Calculated properties

When Ge<sub>8</sub>S<sub>2</sub>Se<sub>5</sub>Te [Pm] is calculated with DFT-LDA, the electron effective mass is 0.26 m0.